DFT results

Nb6SnIr (Pm-3) by DFT (LDA) (remark: doubtful: it includes the strain energy of another functional's geometry) → energy of mixing ΔE_mix (reference states: Nb₃Ir and Nb₃Sn, both in space group Pm3̄n) 31.73 meV/atom